[r2SCAN] bixbyite In2O3 in Ia-3, Mg on In's site next to Zr on In's site, charge 0, on the In site with 6 O at 2.18 Å and the In site with 6 O at 2.13 to 2.23 Å, atom: O with 2 In at 2.13 to 2.20 Å, 1 Zr at 2.14 Å and 1 Mg at 2.20 Å, 2.1 Å from the defect: Bader charge of O (ground state) = -1.36 e, change in the Bader charge of O (from the perfect crystal) = -0.07 e
[r2SCAN+rVV10//rev-vdW-DF2] the reaction Cu(dmap)2* → Cu(dmap)* + dmap* on Al-terminated θ-CuAl2(001) precovered with 5.5 C2H5 per nm², 1.83 nm² cell, dmap: 1-dimethylamino-2-propoxide (remark: the same calculation in rev-vdW-DF2 missed its lab check on clean surfaces' barriers; the surface itself rearranges; the layer rearranges into a higher form than its reference, and a lower one may exist; any barrier to entering the layer is left out): energy of the transition state relative to the gas-phase reactant = -0.59 eV
[PW6B95-D3(BJ)//ωB97X-D3(BJ)] the gas-phase oxidative addition Rh(C2H4)2(acac) + GeH4 → RhH(C2H4)2(GeH3)(acac), acac: acetylacetonate (remark: the same calculation in ωB97M-V missed its lab check on activation energies): activation enthalpy at 298 K (from separated reactants, singlet path) = 39.0 kJ/mol
[r2SCAN with semicore states] amorphous oxide with a metal composition of In:Ga:Zn = 10:1:1, O atom (bonded to 3 In at 2.06 to 2.24 Å), quenched, defect-free, sample ID 6 (remark: such values missed their lab check; a learned potential made the glass): quadrupole coupling C_Q of ¹⁷O = -3.72 MHz
[optB88-vdW//rev-vdW-DF2] IrH(CO)4* → Ir(CO)4* + H* on Ir(111) precovered with 5.8 NH/nm², slab area 1.03 × 10⁻¹⁴ cm² per cell (remark: the same calculation in rev-vdW-DF2 missed its lab check on clean surfaces' barriers; the layer rearranges into a higher form than its reference, and a lower one may exist; an adsorbed state may be short-lived): activation barrier from the adsorbed reactant = 0.12 eV
[r2SCAN with HSE06 band edges] bixbyite scandium oxide, Pd_i center (remark: a further charge may be stable; a lower state may be missing): highest stable charge = 4 e, lowest stable charge = 0.00 e
[r2SCAN] O-vacancy–2H complex near the interface of an orthorhombic Hf0.5Zr0.5O2(100) layer on amorphous SiO2, in the amorphous SiO2, 1.9 Å away from interface 1 (remark: one site in one model; the defect moves or rebonds away from this site; a nearby site is lower; a lower state of another sort isn't counted; the passivant doesn't stay bonded at the defect; not checked against measurements): binding energy (positive if bound) relative to 2 separate atoms of interstitial H 2.8 Å into the amorphous SiO2 (Fermi level at the VBM of orthorhombic Hf0.5Zr0.5O2) = 0.44 eV
[r2SCAN+rVV10] a-Si3N4 with 4.3 NH2 sites/nm² and 4.3 NH sites/nm², loss peak (mostly the scissor of NH2 bonded to Si) in the infrared difference spectrum (after less before, reacting groups only, field normal to the surface, 20 cm-1 line width) of the step N-H* + HfCl4 → N-HfCl3* + HCl, computational cell 1.2 nm² in area (remark: not checked against measurements; one small patch, and a learned potential made the glass; the product may have lower forms): infrared intensity lost (per cell, as that of one line of the same height) = 59 km/mol
[r2SCAN] MoSi2 (molybdenum disilicide) in I4/mmm, (001) cleavage with Ru replacing Mo atoms at the fracture plane, C11b structure, Ru sheet of 2.44 nm⁻² or 1 per 4 primitive surface cells, uncharged cell, fracture plane between atomic layers spaced 1.33 Å, Si outermost on each face, relaxed cleaved surface carrying the Ru: Bader charge of Ru = -0.88 e, shortest Ru-Si distance = 2.472 Å, height of Ru above the outermost host atom = -1.36 Å
[PBEsol on HSE06 geometries] monoclinic zirconia, N_O-Y_Zr pair, charge -1, spin 1/2, on the O site with 4 Zr at a mean 2.21 Å, about C1 symmetry, nucleus: Y with 6 O at 2.15 to 2.34 Å and 1 N at 2.46 Å, part of the defect, 2.46 Å from the atom with the most spin (remark: this charge is never the stable one): net spin on the atom (in its Voronoi cell) = 0.030 electrons
[harmonic transition-state theory on r2SCAN+rVV10//rev-vdW-DF2] the reaction CH3OH* → CH3* + OH* on Ru(0001) precovered with 0.6 cymene per nm², 1.59 nm² cell, cymene: p-cymene (remark: the same calculation in rev-vdW-DF2 missed its lab check on clean surfaces' barriers): log10 of the forward rate constant in s⁻¹ (200 °C) = -4.5, log10 of the forward rate constant in s⁻¹ (300 °C) = -1.3, log10 of the forward rate constant in s⁻¹ (400 °C) = 1.0, log10 of the backward rate constant in s⁻¹ (300 °C, per site at unit coverages) = -10.6, log10 of the reaction probability per collision from the gas (300 °C, if the layer doesn't block it) = -10.7
[HSE06] silicon-I, Cu_i center, charge 0, spin 1/2, about Td symmetry, nucleus: Si with 4 Si at 2.36 Å, 4.69 Å from the atom with the most spin, mean of 4 alike (remark: probably depends on the cell's size; the isotropic part lacks core polarization): isotropic ²⁹Si hyperfine coupling a = -25.7 MHz, axial ²⁹Si hyperfine coupling b (A∥ = a + 2b) = -0.34 MHz
[B3LYP-D4/C-PCM with no outer waters] neutral complex [Zr(P2O7)(H2O)6] in water, square antiprismatic, singlet, ligand bound by 2 phosphoryl O; ligand, in any protonation state: pyrophosphate: shortest bond length from Zr to the ligand's phosphoryl O = 2.053 Å, longest bond length from Zr to the ligand's phosphoryl O = 2.058 Å, shortest bond length from Zr to water = 2.264 Å, longest bond length from Zr to water = 2.312 Å
[r2SCAN+rVV10] single Sb atom adsorbed at a close-packed step of Rh(100) (remark: this method missed its lab check on barriers; the program warned about an electronic state; the slab's magnetism may be an artefact): hopping barrier on the upper terrace = 1.058 eV, hopping barrier along the step's foot = 0.632 eV, barrier for descending the step by a hop, from its upper edge = 1.432 eV, Ehrlich-Schwoebel barrier by a hop (descent saddle less terrace saddle) = 0.459 eV, barrier for descending the step by exchange, from its upper edge = 1.430 eV, Ehrlich-Schwoebel barrier by exchange (descent saddle less terrace saddle) = 0.457 eV
[RPBE] a regular Si-N bond near the interface of nitrided SiO2 on the polar faces of 4H-SiC, 0.3 Å into the amorphous SiO2 from interface 1, the Si face, (0001), of 4H-SiC against nitrided SiO2, total charge 0, reaction: among the atoms of Si-N + HCl, a step that breaks Si-C and Cl-H and forms Si-Cl, Si-C and N-H (remark: one path at one site in one model; the reactants have a lower arrangement; not checked against measurements): reaction energy (final less initial state) = -1.57 eV
[HSE06 on r2SCAN geometries] amorphous In-Ga oxide (In:Ga = 1:2), In atom (bonded to 6 O; 3.57 Å from the defect) at an O vacancy holding one H (charge +1; as H on metal; the missing O was bonded to 2 Ga; nearest metals Ga at 1.8 Å, Ga at 2.0 Å, Ga at 2.7 Å, In at 3.3 Å and In at 3.6 Å) (remark: such values missed their lab check, which had only other elements; a learned potential made the glass): quadrupole coupling C_Q of ¹¹⁵In = 234 MHz